1. SrPbTa2O7 (strontium lead tantalum oxide) [C2]: SCAN (remark: doubtful: it includes the strain energy of another functional's geometry) energy of mixing from Sr2Ta2O7 and Pb2Ta2O7 in the C2/m structure -2.672 meV/atom